Computed values

At the r²SCAN+SOC level, NbTiSi4 (F222) shows a density of states within about 0.2 eV of the Fermi energy of 0.240 states/eV per atom.
At the PBEsol level, a (11-20)-oriented film of nickel monoarsenide (approximately 7 Å thick, with Co on the outermost Ni sites) shows a vacuum work function of 4.79 eV.
According to PBEsol, the (010) surface of LaPt2GeSi (Pmm2) (10.8 Å film) has a surface energy σ of 1.22 J/m².
At the r²SCAN level, Ta2NbGe6 (C222) shows a density of states within about 0.4 eV of the Fermi energy of 0.315 states/eV per atom.